Computed values

## one Hf dopant at a first-layer Ti lattice site of the Ti(0001) slab
rev-vdW-DF2 results
remark: this method missed its lab check on pure metals; magnetic, but relaxed without spin
Hf-for-Ti substitution energy vs. solid hafnium and titanium: 0.01 eV

## Mo at an Ru site in a-Ru<sub>70</sub>Ta<sub>30</sub>, averaged over sites
r²SCAN results
remark: not checked against measurements; a learned potential made the glass
E<sub>sub</sub> (vs. bulk Mo and bulk Ru): 0.35 eV

## one Hf dopant at a first-layer Cu lattice site of the Cu(100) slab
rev-vdW-DF2 results
remark: this method missed its lab check on pure metals
Hf-for-Cu substitution energy vs. solid hafnium and copper: 0.42 eV
E<sub>segr</sub> from a like site at 5.4 Å depth to this site (negative if exothermic): 0.29 eV

## substitutional Cl at a top-layer Co site of the Co/Si-terminated CoSi<sub>2</sub>(110) surface, Cl displaced from the lattice site after relaxation
r2SCAN+rVV10 on rescaled rev-vdW-DF2 geometries results
remark: the same calculation in rev-vdW-DF2 missed its lab check on pure metals
energy to replace cobalt with chlorine, using ferromagnetic solid cobalt and gas-phase HCl minus ½ H<sub>2</sub> as reservoirs: -0.01 eV
E<sub>segr</sub> from a like site at 3.8 Å depth to this site (negative if exothermic): -3.92 eV

## single tungsten atom substituted into the aluminum lattice 4.7 Å beneath the (111) face
r2SCAN+rVV10 on rescaled rev-vdW-DF2 geometries results
remark: the same calculation in rev-vdW-DF2 missed its lab check on pure metals
W-for-Al substitution energy vs. solid tungsten and aluminum: -0.47 eV

## substitutional Mg at the Ni site 4.0 Å below the Ni/Si-terminated NiSi(111) surface, axes chosen so that b < a < c
RPBE on rescaled rev-vdW-DF2 geometries results
remark: the same calculation in rev-vdW-DF2 missed its lab check on pure metals
Mg-for-Ni substitutional energy E<sub>subst</sub> (reference states: pure solid Mg, pure ferromagnetic solid Ni): 2.42 eV

## Ru in place of one Si atom in the top plane of the Mo/Si-terminated tetragonal MoSi2(110) surface
BEEF-vdW on rescaled rev-vdW-DF2 geometries results
remark: the same calculation in rev-vdW-DF2 missed its lab check on pure metals
Ru-for-Si substitution energy vs. solid ruthenium and silicon: 0.10 eV
E<sub>segr</sub> from a like site at 4.5 Å depth to this site (negative if exothermic): -3.03 eV

## single tantalum atom substituted into the iridium lattice 1.8 Å beneath the (100) face
BEEF-vdW on rescaled rev-vdW-DF2 geometries results
remark: the same calculation in rev-vdW-DF2 missed its lab check on pure metals; the real surface reconstructs, unlike this one
Ta-for-Ir substitution energy vs. solid tantalum and iridium: -2.43 eV
E<sub>segr</sub> from a like site at 3.8 Å depth to this site (negative if exothermic): -0.53 eV

## single C_Si defect 4.6 Å beneath the Si-terminated NiSi<sub>2</sub>(111) surface, C displaced from the lattice site after relaxation
rev-vdW-DF2 results
remark: this method missed its lab check on pure metals; a whole plane shifted sideways, so it may depend on the slab's size
formation energy of substitutional C at the Si site with respect to CH<sub>4</sub>(g) − 2 H<sub>2</sub>(g) and Si(s): 4.83 eV

## Sb at an Ta site in a-TaN, averaged over sites
r²SCAN results
remark: not checked against measurements; a learned potential made the glass
E<sub>sub</sub> (vs. bulk Sb and bulk Ta): 4.36 eV

## single N_Ru defect on a site 0.8 Å under the stepped (10-15) surface of Ru, N displaced from the lattice site after relaxation
r2SCAN+rVV10 on rescaled rev-vdW-DF2 geometries results
remark: the same calculation in rev-vdW-DF2 missed its lab check on pure metals; metastable, as a structure with a displaced host atom lies over 1 eV lower
energy change on replacing one ruthenium atom with nitrogen drawn from gaseous NH<sub>3</sub> less 3/2 H<sub>2</sub>, the removed atom going to solid ruthenium: 2.08 eV
E<sub>segr</sub> from a like site at 3.9 Å depth to this site (negative if exothermic): -1.71 eV

## Ge_Ti in Al<sub>3</sub>Ti(110) (Al-terminated, site depth 4.0 Å), Ge displaced from the lattice site after relaxation
r2SCAN+rVV10 on rescaled rev-vdW-DF2 geometries results
remark: the same calculation in rev-vdW-DF2 missed its lab check on pure metals
Ge-for-Ti substitution energy vs. solid germanium and titanium: 2.32 eV

## Pt in place of one Mo atom in the top plane of the stepped Mo(321) surface
r2SCAN+rVV10 on rescaled rev-vdW-DF2 geometries results
remark: the same calculation in rev-vdW-DF2 missed its lab check on pure metals
Pt-for-Mo substitution energy vs. solid platinum and molybdenum: -1.25 eV
E<sub>segr</sub> from a like site at 4.0 Å depth to this site (negative if exothermic): -1.54 eV

## RuSi(110) (CsCl prototype, Ru/Si termination) with S on one Si site 2.1 Å deep
RPBE on rescaled rev-vdW-DF2 geometries results
remark: the same calculation in rev-vdW-DF2 missed its lab check on pure metals
formation energy of substitutional S on the Si site relative to H<sub>2</sub>S(g) − H<sub>2</sub>(g) and Si(s): 2.35 eV
E<sub>segr</sub> from a like site at 4.2 Å depth to this site (negative if exothermic): -0.21 eV

## single magnesium atom substituted into the palladium lattice 2.3 Å beneath the (111) face
rev-vdW-DF2 results
remark: this method missed its lab check on pure metals
Mg-for-Pd substitution energy vs. solid magnesium and palladium: -2.35 eV
E<sub>segr</sub> from a like site at 4.5 Å depth to this site (negative if exothermic): -0.18 eV

## O_Nb in NbSi<sub>2</sub>(10-12) (Si-terminated, site depth 0.7 Å), O displaced from the lattice site after relaxation
r2SCAN+rVV10 on rescaled rev-vdW-DF2 geometries results
remark: the same calculation in rev-vdW-DF2 missed its lab check on pure metals; a host atom moved far off its site; metastable, as the impurity lies lower away from the site
formation energy of substitutional O on the Nb site relative to H<sub>2</sub>O(g) − H<sub>2</sub>(g) and Nb(s): 1.87 eV
E<sub>segr</sub> from a like site at 4.1 Å depth to this site (negative if exothermic): -2.49 eV

## single N_Si defect 1.9 Å beneath the Si-terminated PtSi(011) surface, unit cell with b < a < c, N leaves the site during geometry optimization
BEEF-vdW on rescaled rev-vdW-DF2 geometries results
remark: the same calculation in rev-vdW-DF2 missed its lab check on pure metals; metastable, as a structure with a displaced host atom lies lower
energy change on replacing one silicon atom with nitrogen drawn from gaseous NH<sub>3</sub> less 3/2 H<sub>2</sub>, the removed atom going to solid silicon: 3.24 eV

## Al at an Ta site in a-Ta<sub>39</sub>Al<sub>14</sub>N<sub>47</sub>, averaged over sites
RPBE on r2SCAN geometries results
remark: not checked against measurements; a learned potential made the glass
E<sub>sub</sub> (vs. bulk Al and bulk Ta): 0.76 eV

## Al-terminated RuAl(100) slab with one Ag atom substituted for Al in its uppermost atomic plane
RPBE on rescaled rev-vdW-DF2 geometries results
remark: the same calculation in rev-vdW-DF2 missed its lab check on pure metals
Ag-for-Al substitution energy vs. solid silver and aluminum: 1.22 eV
E<sub>segr</sub> from a like site at 5.8 Å depth to this site (negative if exothermic): -2.22 eV

## single silicon atom substituted into the tungsten lattice 2.2 Å beneath the (110) face
r2SCAN+rVV10 on rescaled rev-vdW-DF2 geometries results
remark: the same calculation in rev-vdW-DF2 missed its lab check on pure metals
Si-for-W substitution energy vs. solid silicon and tungsten: 0.68 eV
E<sub>segr</sub> from a like site at 4.4 Å depth to this site (negative if exothermic): 0.15 eV

## In on Ta's site in amorphous Ta2N, mean over sites
PBEsol on r2SCAN geometries results
remark: not checked against measurements; a learned potential made the glass
E<sub>sub</sub> (vs. bulk In and bulk Ta): 2.31 eV

## P_Mo in Mo<sub>3</sub>Si(110) (Si-terminated, site depth 0.6 Å), P displaced from the lattice site after relaxation
BEEF-vdW on rescaled rev-vdW-DF2 geometries results
remark: the same calculation in rev-vdW-DF2 missed its lab check on pure metals
energy change on replacing one molybdenum atom with phosphorus drawn from gaseous PH<sub>3</sub> less 3/2 H<sub>2</sub>, the removed atom going to solid molybdenum: 0.62 eV
E<sub>segr</sub> from a like site at 4.1 Å depth to this site (negative if exothermic): -0.23 eV

## Re on Ru's site in amorphous Ru50Ta50, mean over sites
PBEsol on r2SCAN geometries results
remark: not checked against measurements; a learned potential made the glass; only 2 sites gave a value
E<sub>sub</sub> (vs. bulk Re and bulk Ru): 0.38 eV

## one Cu atom filling a single Rh vacancy 4.3 Å beneath the Al/Rh-terminated (110) facet of RhAl
RPBE on rescaled rev-vdW-DF2 geometries results
remark: the same calculation in rev-vdW-DF2 missed its lab check on pure metals
Cu-for-Rh substitution energy vs. solid copper and rhodium: 1.95 eV